Simulation summary

GaAs(100)-(2×2), ending in As dimers with one H each, recoil ejection of H from the surface, 1.28 nm² slab at 0 K, outermost H launched along the outward normal, 1 bond to substrate As; r2SCAN; hydrogen–arsenic bond length to the surface before the kick: 1.51 Å; net Bader charge of the kicked hydrogen atom prior to recoil: -0.20 e; average net atomic charge (Bader) per As atom bonded to it before the recoil is applied: -0.09 e